DFT results

| Crystal | Symmetry | expt. | Method | Result |
|---|---|---|---|---|
| MnAl₂BO₆ | Pnma | - | HSE06 | magnetic moment 0.00 μB per atom |
| KMgAlIrO₆ | P312 | - | r²SCAN+rVV10 | V/N 14.1 Å³ per atom |
| Mo2TeS7 | P1 | - | r²SCAN+rVV10 | K0 24 GPa |
| calcium copper oxide CaCuO₂ | C2/m | CaCuO2 (P4/mmm): ordered moment 0.51 μB (for Cu) | r²SCAN+U | site magnetic moment (max.) 0.66 μ_B; magnetization 0.00 T; energy of the lowest non-ferromagnetic order relative to the ferromagnetic state -3 meV per magnetic atom |